{"formula": "Fe2PtCo", "sg": "Pmmm", "xc": "WC", "remark": "doubtful: it includes the strain energy of another functional's geometry", "energy of formation [eV per atom]": -0.05}
{"formula": "Cu2CdTiSe4", "sg": "No. 121", "xc": "SevenNet-l3i5 (machine-learned potential)", "energy of formation [eV per atom]": -0.56}
{"formula": "Zr3C", "sg": "No. 182", "xc": "SevenNet-l3i5 (machine-learned potential)", "energy of formation [eV per atom]": -0.50}
{"formula": "rock-salt ScBi", "sg": "Fm-3m", "xc": "PET-OMAD-S (machine-learned potential)", "energy of formation [eV per atom]": -0.74}
{"formula": "LaAsTe3", "sg": "P21/m", "xc": "LDA", "energy of formation [eV per atom]": -0.73}
{"formula": "BaTaIr6Si4", "sg": "No. 191", "xc": "PET-OMat-S (machine-learned potential)", "energy of formation [eV per atom]": -0.39}
{"formula": "LuNbSe6", "sg": "No. 6", "xc": "LDA", "remark": "doubtful: it includes the strain energy of another functional's geometry", "energy of formation [eV per atom]": -0.88}
{"formula": "InGaSe2Te", "sg": "R3m", "xc": "PBE+D3(BJ)", "energy of formation [eV per atom]": -0.36}
{"formula": "HfSnO4", "sg": "No. 30", "xc": "PBE", "remark": "doubtful: it includes the strain energy of another functional's geometry", "energy of formation [eV per atom]": -2.52}
{"formula": "zinc-blende SiGe", "sg": "F-43m", "xc": "PBE", "energy of formation [eV per atom]": 0.04}
{"formula": "Hf2ZrNbO8", "sg": "No. 121", "xc": "PBE", "remark": "doubtful: it includes the strain energy of another functional's geometry", "energy of formation [eV per atom]": -3.11}
{"formula": "AuPb2Ge2", "sg": "No. 41", "xc": "r2SCAN", "remark": "doubtful: it includes the strain energy of another functional's geometry", "energy of formation [eV per atom]": 0.11}